Calculated properties

As1 Rh1 Se1 (P213, #198); r2SCAN meta-GGA; heat of formation -0.66 eV/atom